DFT results

r2SCAN run on BeSe (P4/nmm), +1% uniaxial strain parallel to [100] finished: calculated band gap = 3.20 eV; vs experiment: unstrained BeSe (F-43m): band gap = 4.2 eV
vdW-DF run on NaTaF6 (P42/mcm) finished: orientationally averaged effective hole mass (harmonic average) = 4.553 m_0
PBEsol run on PbSn2Se3 (C2/m) (remark: doubtful: it relaxed to a cell whose proportions differ from the given one's by over 8%) finished: volume = 27.0 Å³/atom
PBEsol run on Rb2CuBr3Cl (Amm2), at the lattice parameters of Rb2AgBr3Cl finished: total magnetic moment per atom = 0.13 μB per atom
r2SCAN run on YbWO4 (Cmmm) finished: volume = 12.8 Å³/atom
r2SCAN run on K3Na3SbAs2H3 (R3) finished: volume = 26.2 Å³/atom
MACE-MPA-0 (machine-learned potential) run on MnFe2Al3 (Cmmm), on the lattice of MnFe2Ga3 finished: largest normal-mode wavenumber at the simulation cell's Brillouin-zone center = 299.7 cm-1
PBEsol run on Mg2Sn3PbAs4 (Pm) finished: volume = 24.2 Å³/atom
PBEsol run on SrCaPI (R3m) finished: static dielectric constant ε0 = 12.1
HSE06 run on Fe5Ge (C2/m) finished: total magnetic moment per atom = 2.36 μB per atom
AM05 run on SrZrAu2 (P4/mmm) finished: volume = 22.9 Å³/atom
PET-MAD-S 1.6 (machine-learned potential) run on Cs2TiBr5I (I4mm), ε_biax = -1% in the (110) plane finished: volume = 36.0 Å³/atom